Computed values

Ba3SSe2 (No. 71), shear strain of +4.5% between the [001] and [100] directions by r2SCAN (remark: doubtful) => electron effective mass 0.43 m_e
HfPbCs2Se4 (No. 10) by r2SCAN => electron effective mass 0.55 m_e
In2NaBr3 (No. 15), ordered, space group C2, 56% unlike pairs by LDA => electron effective mass 0.39 m_e
RbPbRhF6 (F-43m), at 6 GPa by r2SCAN => electron effective mass 1.08 m_e
monoclinic Ag2CO3 by r2SCAN => electron effective mass 0.72 m_e
2H-WTe2, under 4 GPa pressure by r²SCAN+rVV10 => electron effective mass 0.38 m_e
HfAg3NaTe4 (No. 215) by r2SCAN => electron effective mass 2.66 m_e
GaAl5P5As (No. 25), shear strain of +6.75% between the [001] and [010] directions by LDA => electron effective mass 0.32 m_e
weberite-type NbLa3O7 (No. 62), -1.2% (100) biaxial strain by r2SCAN (remark: doubtful) => electron effective mass 1.63 m_e
C16H4I4N4 (P-1) by r²SCAN+D3(BJ) (remark: doubtful) => electron effective mass 4.22 m_e
Ga2Al5P6As (No. 160), under 1 GPa pressure by PBEsol => electron effective mass 0.33 m_e
BeK2F4 (I-42m) by r2SCAN => electron effective mass 0.64 m_e
GaInCu2S4 (No. 121), under 6 GPa pressure by HSE06 => electron effective mass 0.19 m_e
Cd6SSe2Te3 (Pmm2) by N12 => electron effective mass 0.06 m_e
Pb4STe3 (No. 166) by r2SCAN => electron effective mass 0.64 m_e
BiCsSSe (No. 160) by PBEsol => electron effective mass 0.19 m_e
CClN (I4mm), at 4.5 GPa by r²SCAN+D3(BJ) (remark: doubtful: two programs disagree under rVV10) => electron effective mass 1.07 m_e
AlFeLa2O6 (No. 12), +2% (001) biaxial strain by r2SCAN (remark: doubtful) => electron effective mass 2.60 m_e
Rb2SCl4 (No. 139) by PBEsol => electron effective mass 0.87 m_e
PbTlI2Br (No. 47), under 1 GPa pressure by GLLB-SC => electron effective mass 0.60 m_e
tetragonal perovskite ZrSrO3, under 3 GPa pressure by r2SCAN => electron effective mass 0.69 m_e
C32H34N2O2S2 (No. 2), under 1.5 GPa pressure by mTASK (remark: doubtful) => electron effective mass 2.38 m_e
Ac2Y4O8IBr (I4/mmm) by PBEsol => electron effective mass 0.36 m_e
C3H3IO2 (No. 64) by vdW-DF-cx => electron effective mass 2.08 m_e
CdPb3SeTe3 (No. 8), +3% (001) biaxial strain, out-of-plane dimension fixed by r2SCAN => electron effective mass 0.22 m_e
TeAsCl (C2/m) by r²SCAN+D3(BJ) (remark: doubtful: the gap is so narrow that the bands may be inverted) => electron effective mass 0.27 m_e
Ba2Ca2AsBiS (No. 107), keeping the Ba2Ca2SbBiS lattice by r2SCAN => electron effective mass 0.27 m_e
dry ice (CO2), uniaxial strain ∥ [110]: -1.5% by rev-vdW-DF2 => electron effective mass 0.72 m_e
HgGa4As4Se (R3m) by r2SCAN => electron effective mass 0.04 m_e
K2O8IBr (No. 119) by r2SCAN => electron effective mass 0.74 m_e
RbBr (R3m), on the lattice of RbCl by r²SCAN+D3(BJ)-ATM => electron effective mass 0.36 m_e
C12H8AgN5Te3 (No. 5) by r2SCAN => electron effective mass 2.30 m_e